Simulation summary

Crystal  Symmetry  Theory  net magnetization [μ_B/atom]
Sr<sub>2</sub>AgPuO<sub>6</sub>  C2/m  r2SCAN  0.00
Sc2CoGaSe  P4/nmm  r2SCAN  0.00
NaMoSi<sub>2</sub>O<sub>6</sub>  C2/c  r2SCAN+U  0.00
PaNpN<sub>2</sub>Se  I4mm  r2SCAN  0.80